formula  system  method  remark  result
initially bare Al(111), after adsorbing 4.8 S per nm²  reaction H2S(g) → S(surface) + H2(g), 0.83 nm² cell  r2SCAN+rVV10  this method missed its lab check  ΔEr averaged over coverage from 0 to this value -1.82 eV
initially unpassivated, dimerized silicon (100) in the buckled p(2×2) structure, after taking up 5.1 HBr per nm² by adsorption  reaction HBr(g) → HBr(surface, split or whole), 1.18 nm² slab cell  RPBE//r2SCAN+rVV10  r2SCAN+rVV10 missed its lab check on metals; a rebuilt layer, which a real surface needn't reach  ΔEr averaged over coverage from 0 to this value -1.68 eV; average reaction energy from 3.4 per nm² to this coverage -0.15 eV
Br adsorbed on clean Cu(111), coverage 4.6 nm⁻²  reaction 1/2 Br2(g) → Br(surface), 0.66 nm² slab cell  RPBE//r2SCAN+rVV10  r2SCAN+rVV10 missed its lab check  ΔEr averaged over coverage from 0 to this value -1.35 eV; average reaction energy from 1.5 per nm² to this coverage -1.36 eV
a-HfO₂, initial OH density 6.7 nm⁻², OH → Br exchange 0.8 nm⁻²  reaction OH(surface) + 1/2 Br2(g) → Br(surface) + 1/2 O2(g) + 1/2 H2(g), 1.20 nm² slab cell  RPBE//r2SCAN+rVV10  not checked against measurements; one patch of a glass that a learned potential made  ΔEr averaged over coverage from 0 to this value 1.23 eV
AlN(0001) surface with 3/4 ML NH₂ and 1/4 ML NH₃ atop Al, after substitution of Cl for 9.0 NH₂ per nm²  reaction NH2(surface) + HCl(g) → Cl(surface) + NH3(g), 1.00 nm² slab cell  rev-vdW-DF2//r2SCAN+rVV10  not checked against measurements; the polar slab has an unscreened field  ΔEr averaged over coverage from 0 to this value -0.67 eV; average reaction energy from 6.0 per nm² to this coverage -0.34 eV
β-Si3N4(0001) with 6.0 F and 6.0 NH per nm², after replacing 4.0 N per nm² by 3 F each  reaction N(surface) + 3 HF(g) → 3 F(surface) + NH3(g), 1.50 nm² cell  RPBE//r2SCAN+rVV10  not checked against measurements; a rebuilt layer, which a real surface needn't reach  ΔEr averaged over coverage from 0 to this value -2.60 eV; average reaction energy from 2.7 per nm² to this coverage -4.24 eV
initially clean InP(110) after adsorption of 16.3 H atoms per nm²  reaction H(g) → H(surface), 1.47 nm² slab cell  HSE06//r2SCAN+rVV10  r2SCAN+rVV10 missed its lab check on metals; a rebuilt layer, which a real surface needn't reach  ΔEr averaged over coverage from 0 to this value -2.27 eV
rearranged F-containing amorphous Al₂O₃ after replacement of 5.4 O/nm² with 2 F each  reaction O(surface) + F2(g) → 2 F(surface) + 1/2 O2(g), 1.11 nm² slab cell  r2SCAN+rVV10  not checked against measurements; a rebuilt layer, which a real surface needn't reach; one patch of a glass that a learned potential made  ΔEr averaged over coverage from 0 to this value -4.73 eV
O adsorbed on clean W(110), coverage 10.6 nm⁻²  reaction 1/2 O2(g) → O(surface), 0.85 nm² slab cell  rev-vdW-DF2//r2SCAN+rVV10  r2SCAN+rVV10 missed its lab check  ΔEr averaged over coverage from 0 to this value -4.21 eV; average reaction energy from 7.1 per nm² to this coverage -3.94 eV
Br adsorbed on clean Au(100), coverage 17.8 nm⁻²  reaction 1/2 Br2(g) → Br(surface), 1.34 nm² slab cell  rev-vdW-DF2//r2SCAN+rVV10  r2SCAN+rVV10 missed its lab check; a rebuilt layer, which a real surface needn't reach  ΔEr averaged over coverage from 0 to this value -0.60 eV; average reaction energy from 11.9 per nm² to this coverage -0.30 eV
MoS₂ monolayer with an F adatom density of 1.4 nm⁻²  reaction HF(g) → F(surface) + 1/2 H2(g), 1.40 nm² slab cell  HSE06//r2SCAN+rVV10  not checked against measurements  ΔEr averaged over coverage from 0 to this value 2.19 eV
initially bare Pt(110), after adsorbing 18.4 Cl per nm²  reaction Cl(g) → Cl(surface), 0.87 nm² cell  r2SCAN+rVV10  this method missed its lab check; a rebuilt layer, which a real surface needn't reach; its electronic state is in doubt; r2SCAN+rVV10's magnetism here may be an artefact  ΔEr averaged over coverage from 0 to this value -2.58 eV